Simulation summary

| Crystal | Symmetry | Theory | Result | observed |
|---|---|---|---|---|
| TaAl | P2₁/m | GGA-PBEsol | room-temperature resistivity 25.6 μΩ cm | TaAl (phase not stated): resistivity = 27 μΩ cm |
| PbZn₄Se₂Te₃ | R3m | HSE06 | calculated direct band gap 1.382 eV | - |
| NaCa₂InBr₆ | R3 | GGA-PBEsol | ε(0) 9.0 | - |
| Ti₂AuAg₃ | P4mm | GGA-PBEsol | net spin moment 0.13 Bohr magnetons per atom | - |